Computed values

GFN1-xTB (tight binding) gives ordered In0.25Ga0.25Al0.5P (R3m, #160) (remark: doubtful: the cell and its end members may not have kept one structure) an excess enthalpy over a mechanical mixture of R3m InAlP2 and R3m GaAlP2 of -36.95 meV per atom.